Simulation summary

Within PBEsol, Rb2LaScS4 (P2/m) is found to have a transverse wave speed cT in a polycrystalline solid of 2.650 km/s and a ΘD (elastic) of 293.3 K.